Simulation summary

HSE06 gives Mg2Hg3Se5 [I-4m2] (on the lattice of Mg2Hg3S5) a theoretical band gap of 1.4 eV.

evGW0@r2SCAN predicts that Ga2Se2Te [I4_1md, No. 109] (-0.75% (001) biaxial strain) has a theoretical band gap of 3.1 eV.

PBEsol gives Mg4HgSe2Te3 [R3m, No. 160] (ε_[11-20] = -1.6%, uniaxial) a theoretical band gap of 0.7 eV.

Experiment gives PtCo (phase not stated) a band gap of 0 eV (metallic, no gap). PBEsol+DMFT predicts that PtCo [Amm2, No. 38] has a theoretical band gap of 0.0 eV.

LDA predicts that ZrTe2 [P6_3mc, No. 186] (ε_[11-20] = +3.6%, uniaxial) has a theoretical band gap of 0.0 eV.

vdW-DF3-opt2 gives CClN [I4mm] (at 1.5 GPa) a theoretical band gap of 4.7 eV.

r2SCAN+D3(BJ) predicts that Zr5SSe8Te [P3m1] has a theoretical band gap of 0.0 eV.

LDA gives CS2 [R-3c, No. 167] a theoretical band gap of 3.1 eV.

BLYP predicts that Ga3Cu3Ag [I4mm, No. 107] (at the lattice parameters of AgCu3Al3) has a theoretical band gap of 0.0 eV.

HISS gives CoZr2Si3 [P6_3/mmc, No. 194] a theoretical band gap of 0.0 eV.

HSEsol predicts that T′-type Ni2La3O6 has a theoretical band gap of 0.0 eV.

rVV10+SOC predicts that TaPt2S6 [C2/m, No. 12] has a theoretical band gap of 0.0 eV.